DFT results

Q: What does r²SCAN give for rhombohedral InGa₅BAs₇ in R3m, #160 (remark: without LO-TO splitting)?
A: The highest zone-center phonon frequency is 625 cm-1.

Q: What does MACE-MPA-0 (machine-learned potential) give for TiNbVW in F-43m (at 1.5 GPa) (remark: without LO-TO splitting)?
A: The highest zone-center phonon frequency is 253 cm-1.

Q: What does GGA-PBEsol give for MnNi5 in Cmmm (+1.12% shear strain between [100] and [010]) (remark: without LO-TO splitting)?
A: The highest zone-center phonon frequency is 292 cm-1.

Q: What does PET-OMat-S (machine-learned potential) give for tetragonal LaCdGa₂Al intermetallic in I4̄m2, #119 (remark: without LO-TO splitting)?
A: The highest zone-center phonon frequency is 230 cm-1.

Task: estimate the GGA-PBEsol result for LaSeF in P63mc (remark: without LO-TO splitting).
Answer: highest zone-center phonon frequency 246 cm-1

Task: estimate the r²SCAN result for tetragonal tantalum nickel silicide (TaNi₂Si₂) in I4/mmm, #139 (remark: without LO-TO splitting).
Answer: highest zone-center phonon frequency 564 cm-1

Task: estimate the GGA-PBEsol result for tetragonal silver cadmium tin telluride (Ag₂CdSnTe₄) in I4̄2m, #121 (remark: without LO-TO splitting).
Answer: highest zone-center phonon frequency 179 cm-1

Q: What does HSE give for tetragonal Mg₃Pt₂Au intermetallic in P4/mmm, #123 ((110)-plane biaxial strain: +1.5%) (remark: without LO-TO splitting)?
A: The highest zone-center phonon frequency is 310 cm-1.